Computed values

substitutional N on an O site with added F near the amorphous Al₂O₃/amorphous InGaZnO₄ interface (6.5 Å into the a-InGaZnO₄ from interface 1) was studied in DFT-HSE06 (remark: one site in one model), where its Hirshfeld spin on the main spin-bearing atom, N, q = +2 equals 0.94 μ_B.